[HSEsol] Sn2Ge2P2IBr, sheet (remark: doubtful): electron affinity (EA) = 4.2 eV